compound  symmetry  case  theory  result
CoAgAl intermetallic  Pm, no. 6  at 2.5 GPa  GGA-PBE  volume 14 Å³ per atom
ordered SrZr<sub>0.5</sub>Ti<sub>0.5</sub>O<sub>3</sub>  I4/m, no. 87  +3% biaxial strain in the (110) plane  TASK  calculated band gap 3.3 eV
CoNi<sub>3</sub>Ge<sub>2</sub>Si<sub>2</sub>  Pm, no. 6  -1.5% biaxial strain in the (001) plane  PET-OMat-S (machine-learned potential)  volume 13 Å³ per atom
TeMoO<sub>6</sub>  P4/mmm, no. 123  at 6 GPa  PET-OMAD-S (machine-learned potential)  volume 14 Å³ per atom
Fe<sub>2</sub>Co<sub>2</sub>Ni intermetallic  C2/m, no. 12  at 10 GPa  GGA-PBEsol  net magnetic moment 1.8 μB per atom
LuY<sub>2</sub>Ni<sub>3</sub>Sb<sub>3</sub> (lutetium yttrium nickel antimonide)  P3m1, no. 156  -  GGA-PBE  lattice constant a 4.477 Å; lattice constant c 10.96 Å; density 7.802 g/cm³; mean distance to the nearest neighbour 2.720 Å; shortest distance from Sb to its first shell of neighbours 2.677 Å; longest distance from Sb to its first shell of neighbours 2.780 Å
Ga4AlP5  Cm  +1% biaxial strain in the (001) plane  HSE06@PBE  calculated band gap 2.2 eV
2H-Si<sub>0.5</sub>Ge<sub>0.5</sub>  -  -  optB88-vdW  bulk modulus 71 GPa
YScInN<sub>3</sub> (yttrium scandium indium nitride)  P3m1, no. 156  -1.5% biaxial strain in the (0001) plane  PET-OMAD-S (machine-learned potential)  volume 12 Å³ per atom
CuF (copper fluoride)  P6<sub>3</sub>/mmc, no. 194  -  GGA-PBE  volume 15 Å³ per atom
NbMoTiVSi4  Pmm2  -1.2% biaxial strain in the (010) plane  GGA-PBEsol  density of states within about 0.2 eV of the Fermi level 0.538 states/eV per atom; energy relative to the unstrained cell 3.140 meV/atom; mean in-plane stress, positive in tension -2.885 GPa
HSnPO<sub>3</sub>  -  2D sheet  LAK  electron affinity 1.8 eV